When a Te atom occupying an As lattice site (TeAs) (site 3 of 3) in ordered InP0.25As0.75 in P2221, #17 (1 out of 12) is calculated with r²SCAN, the calculated widest gap in the density of states around E_F is 0.223 eV and the calculated energy separation between the highest filled and lowest empty states is 0.000 eV. When a Cl atom occupying a Se lattice site (ClSe) (site 6 of 6) in YTlP2Se6 in P21, #4 (4.17% Cl-doped) is calculated with HSE (remark: doubtful), the calculated widest gap in the density of states around E_F is 1.024 eV.